DFT results

monoclinic zirconium(IV) oxide, complex of oxygen-site fluorine and an oxygen vacancy, charge 0, spin 1/2, on the O site with 4 Zr at a mean 2.21 Å and the O site with 3 Zr at a mean 2.09 Å, about C1 symmetry, nucleus: Zr with 5 O at 2.11 to 2.23 Å and 1 F at 2.23 Å, with the most spin; DD-PBE0 on HSE06 geometries (remark: hardly checked against measurements for such a metal; the orbital term is left out, and may be large; the isotropic part lacks core polarization); axial hyperfine parameter b of ⁹¹Zr (defined by A∥ = a + 2b): -11.2 MHz
ordered Hf0.5Zr0.5O2 (Pc), native oxygen interstitial, polar orthorhombic phase, Hf and Zr in alternate (001) planes, charge -1, spin 1/2, about C1 symmetry, nucleus: Zr with 8 O at 2.07 to 2.51 Å, 2.11 Å from the atom with the most spin; r2SCAN on HSE06 geometries (remark: this charge is never the stable one; the isotropic part lacks core polarization; in a test radical the isotropic part was over 25% off the all-electron value); axial hyperfine parameter b of ⁹¹Zr (defined by A∥ = a + 2b): -0.87 MHz